DFT results

β-Si3N4(0001) with 6.0 OH and 6.0 NH per nm², carrying the product of O-H* + Ru(EtCp)2 → O-Ru(EtCp)* + EtCpH, reaction Ru(EtCp)* + H2 → RuH(EtCp)* + H* (with that H on an atom that held the fragment), 1.50 nm² surface unit cell, gas-phase pressure of 10 Pa | transition-state theory on rev-vdW-DF2//r2SCAN+rVV10 (remark: not checked against measurements; the slab has a lower form) | log10 of the reverse rate constant in s⁻¹ at 250 °C 8.9
clean (100) surface of TiN, reaction MoCl5 → MoCl4* + Cl* at a full inhibitor layer of pyridine (bound by pyridine → C5H4N* + ½ H2; 4.5 per nm²), 1.78 nm² surface unit cell, gas-phase pressure of 10 Pa | transition-state theory on optB88-vdW//r2SCAN+rVV10 (remark: not checked against measurements; each molecule is taken to wait as the bound ion; from a constrained structure, not a true saddle; the top may be a constrained point on the way into the layer; with estimated vibrations) | log10 of the reverse rate constant in s⁻¹ at 400 °C 8.1
amorphous Al2O3 surface with an OH density of 7.2 nm⁻², reaction [C2H5O]* + Hf(NMe2)4 → NMe2* + [C2H5O]Hf(NMe2)3 (Hf(NMe2)4 = tetrakis(dimethylamido)hafnium) at a full inhibitor layer of ethanol (bound by EtOH + OH* → C2H5O* + H2O; 5.4 per nm²), 1.11 nm² surface unit cell, gas-phase pressure of 10 Pa | transition-state theory on HSE06-D3(BJ)//r2SCAN+rVV10 (remark: not checked against measurements; from a constrained structure, not a true saddle; in the adsorbed product the ligand only bridges to the surface; one patch of a glass that a learned potential made; the products lie above the transition state; the slab has a lower form; with estimated vibrations) | log10 of the reverse rate constant in s⁻¹ at 250 °C 9.4
bare W(110), reaction MoOCl4 → MoOCl3* + Cl* at a full inhibitor layer of 3-hexyne (bound by hexyne → C6H9* + ½ H2; 3.4 per nm²), 1.48 nm² cell, gas at 10 Pa | transition-state theory on optB88-vdW//r2SCAN+rVV10 (remark: not checked against measurements; a product has no bond to the surface, and might desorb; each molecule is taken to wait as the bound ion; its electronic state is in doubt; with estimated vibrations) | log10 of the reverse rate constant in s⁻¹ at 400 °C 5.1
clean TiSi2(001) with the C54 structure, reaction [C2H3O2]* + Ru(tmm)(CO)3 → [C2H3O2]Ru(tmm)(CO)2* + CO (Ru(tmm)(CO)3 = tricarbonyl(trimethylenemethane)ruthenium) at a full inhibitor layer of acetic acid (bound by AcOH → C2H3O2* + H*; 3.2 per nm²), less one molecule per cell,, 1.57 nm² surface unit cell, gas-phase pressure of 10 Pa | transition-state theory on rev-vdW-DF2//r2SCAN+rVV10 (remark: not checked against measurements; an unconfirmed saddle; the slab has a lower form; with estimated vibrations) | log10 of the reverse rate constant in s⁻¹ at 250 °C 12.4 | log10 of the probability of reaction per gas-surface collision at 250 °C -12.9
amorphous HfO2 with 6.7 OH per nm², reaction O-H* + SiMe2(nBu)(NMe2) → O-SiMe2(nBu)* + HNMe2 (SiMe2(nBu)(NMe2) = butyl(dimethylamino)dimethylsilane), 1.19 nm² cell, gas at 10 Pa | transition-state theory on rev-vdW-DF2//r2SCAN+rVV10 (remark: this method missed its lab check on sticking probabilities; one patch of a glass that a learned potential made) | log10 of the reverse rate constant in s⁻¹ at 250 °C -5.7 | log10 of the probability of reaction per gas-surface collision at 250 °C -8.3
bare copper(111), reaction RuO4 → RuO3* + O* at a full inhibitor layer of pyrrole (bound by pyrrole → C4H4N* + ½ H2; 4.0 per nm²), less one molecule per cell,, 1.48 nm² surface unit cell, gas-phase pressure of 10 Pa | transition-state theory on rev-vdW-DF2//r2SCAN+rVV10 (remark: not checked against measurements; a structure isn't fully relaxed; with estimated vibrations) | log10 of the reverse rate constant in s⁻¹ at 250 °C 8.4
bare ruthenium(0001), reaction Mo(C6H6)2 → C12H11Mo* + H* (by C-H scission), 1.01 nm² surface unit cell, gas-phase pressure of 10 Pa | transition-state theory on optB88-vdW//r2SCAN+rVV10 (remark: r2SCAN+rVV10 missed its lab check on sticking probabilities; crowded by its periodic images) | log10 of the reverse rate constant in s⁻¹ at 250 °C 7.8
bare molybdenum(110), reaction MoCp2H2 → C10H11Mo* + H* (by C-H scission; MoCp2H2 = bis(cyclopentadienyl)dihydridomolybdenum) at a full inhibitor layer of acetylacetone (enol) (bound by Hacac → C5H7O2* + ½ H2; 3.3 per nm²), 1.54 nm² surface unit cell, gas-phase pressure of 10 Pa | transition-state theory on rev-vdW-DF2//r2SCAN+rVV10 (remark: not checked against measurements; a higher saddle may lie on the way; a product has no bond to the surface, and might desorb; with estimated vibrations) | log10 of the reverse rate constant in s⁻¹ at 250 °C -5.2
bare Co(0001), reaction [C2H5O]* + HfCl4 → Cl* + [C2H5O]HfCl3 at a full inhibitor layer of ethanol (bound by EtOH → C2H5O* + ½ H2; 5.4 per nm²), less one molecule per cell,, 1.47 nm² cell, gas at 10 Pa | transition-state theory on rev-vdW-DF2//r2SCAN+rVV10 (remark: not checked against measurements; from a constrained structure, not a true saddle; other bonds change too; the reference layer relaxed to a lower form; the top may be a constrained point on the way into the layer; with estimated vibrations) | log10 of the reverse rate constant in s⁻¹ at 250 °C -3.2
amorphous InGaZnO4 surface with an OH density of 6.9 nm⁻², reaction HfCl4 → HfCl3* + Cl*, 1.16 nm² surface unit cell, gas-phase pressure of 10 Pa | transition-state theory on optB88-vdW//r2SCAN+rVV10 (remark: r2SCAN+rVV10 missed its lab check on sticking probabilities; a lower path may exist; an unconfirmed saddle; one patch of a glass that a learned potential made; other bonds change too; the slab has a lower form; with estimated vibrations) | log10 of the reverse rate constant in s⁻¹ at 250 °C 0.0
monoclinic ZrO2(-111), hydroxylated (4.5 bridging OH per nm²), reaction O-H* + HfCp2Me2 → O-Hf(C5H5)2Me* + CH4 (HfCp2Me2 = bis(cyclopentadienyl)dimethylhafnium), 1.33 nm² surface unit cell, gas-phase pressure of 10 Pa | transition-state theory on rev-vdW-DF2//r2SCAN+rVV10 (remark: this method missed its lab check on sticking probabilities) | log10 of the reverse rate constant in s⁻¹ at 250 °C -7.3 | log10 of the probability of reaction per gas-surface collision at 250 °C -2.1
Cu2O(100) with bridging OH at an areal density of 5.6/nm², standing in for copper's native oxide, reaction HfI4 → HfI3* + I* (with one of the surface's OH pulled off it and onto the Hf in the product's settled form), 1.43 nm² surface unit cell, gas-phase pressure of 10 Pa | transition-state theory on rev-vdW-DF2//r2SCAN+rVV10 (remark: this method missed its lab check on sticking probabilities; a lower path may exist; the saddle covers only part of the step) | log10 of the reverse rate constant in s⁻¹ at 250 °C 0.1 | log10 of the probability of reaction per gas-surface collision at 250 °C 0.0
native cobalt oxide, modelled as wurtzite CoO(0001) with 5.7 bridging OH/nm², reaction MoO2Cl2 → MoO2Cl* + Cl*, 1.40 nm² surface unit cell, gas-phase pressure of 10 Pa | transition-state theory on rev-vdW-DF2//r2SCAN+rVV10 (remark: this method missed its lab check on sticking probabilities; other bonds change too; this method nearly closes the oxide's gap) | log10 of the reverse rate constant in s⁻¹ at 250 °C 6.0
bare platinum(111), reaction MoCl5 → MoCl4* + Cl* at a full inhibitor layer of acetic acid (bound by AcOH → C2H3O2* + ½ H2; 7.2 per nm²), 1.67 nm² surface unit cell, gas-phase pressure of 10 Pa | transition-state theory on r2SCAN+rVV10 (remark: not checked against measurements; a surface atom is drawn up, over an unknown barrier; an inhibitor lifts off the surface, over an unknown barrier; an unconfirmed saddle; each molecule is taken to wait as the bound ion; includes a rearrangement of the surface; the inhibitors move aside, over an unknown barrier; with estimated vibrations) | log10 of the reverse rate constant in s⁻¹ at 400 °C 5.4
SiOCH, modeled as methylated amorphous SiO2 with 2.8 Si-CH3 and 1.4 OH per nm², reaction O-H* + Mo(NMe2)4 → O-Mo(NMe2)3* + HNMe2 (Mo(NMe2)4 = tetrakis(dimethylamido)molybdenum), 1.45 nm² surface unit cell, gas-phase pressure of 10 Pa | transition-state theory on ωB97M-V//r2SCAN+rVV10 (remark: r2SCAN+rVV10 missed its lab check on sticking probabilities; its electronic state is in doubt; one patch of a glass that a learned potential made; the slab may have a lower form) | log10 of the reverse rate constant in s⁻¹ at 250 °C 9.8
AlN(0001) with every outermost Al atom capped by NH2 or NH3 in a 3:1 ratio, after MoO2Cl2 reacts at N-H* to give N-MoO2Cl* and HCl, reaction MoO2Cl* + H2 → MoHO2* + HCl, 1.00 nm² surface unit cell, gas-phase pressure of 10 Pa | transition-state theory on r2SCAN+rVV10 (remark: not checked against measurements; the adsorbed by-product has given its proton to another atom; the polar slab has an unscreened field; the precursor's own reaction is doubtful; the reference surface relaxed to a lower form) | log10 of the reverse rate constant in s⁻¹ at 250 °C 11.3 | Ea for desorption of the gaseous product (Arrhenius, 250 °C) 0.51 eV | log10 of the prefactor of desorption of the gaseous product in s⁻¹ at 250 °C 16.2 | log10 k in s⁻¹ for the product desorption step at 250 °C 11.3
amorphous Si2N2O surface model with NH2, OH and NH groups at respective areal densities of 1.7, 3.4 and 3.4 nm⁻², reaction O-H* + RuO4 → O-RuO3(OH)*, 1.18 nm² surface unit cell, gas-phase pressure of 10 Pa | transition-state theory on optB88-vdW//r2SCAN+rVV10 (remark: r2SCAN+rVV10 missed its lab check on sticking probabilities; its edge-sharing tetrahedra may be unusually reactive; one patch of a glass that a learned potential made; the slab has a lower form) | log10 of the reverse rate constant in s⁻¹ at 250 °C 11.0
amorphous Ta2O5 surface with an OH density of 4.7 nm⁻², reaction C2H3O2* + H2O → AcOH + OH* at a full inhibitor layer of acetic acid (bound by AcOH + OH* → C2H3O2* + H2O; 3.9 per nm²), 1.27 nm² surface unit cell, gas-phase pressure of 10 Pa | transition-state theory on ωB97M-V//r2SCAN+rVV10 (remark: r2SCAN+rVV10 missed its lab check on layers' densities and losses; one patch of a glass that a learned potential made; the reference surface relaxed to a lower form; the slab has a lower form) | log10 of the reverse rate constant in s⁻¹ at 250 °C 13.0 | Ea for desorption of the gaseous product (Arrhenius, 250 °C) 1.34 eV | log10 k in s⁻¹ for the product desorption step at 250 °C 5.0 | log10 of the probability of reaction per gas-surface collision at 250 °C -5.6
amorphous MoO3 with 4.1 OH per nm² (a model of molybdenum's native oxide), reaction O-H* + Ru(tmm)(CO)3 → O-Ru(CO)3(tmm·H)* (Ru(tmm)(CO)3 = tricarbonyl(trimethylenemethane)ruthenium) at a full inhibitor layer of (dimethylamino)trimethylsilane (bound by SiMe3(NMe2) + H* → SiC3H9* + C2H7N; 2.7 per nm²), less one molecule per cell,, 1.46 nm² cell, gas at 10 Pa | transition-state theory on r2SCAN+rVV10 (remark: not checked against measurements; from a constrained structure, not a true saddle; one patch of a glass that a learned potential made; with estimated vibrations) | log10 of the reverse rate constant in s⁻¹ at 250 °C 5.7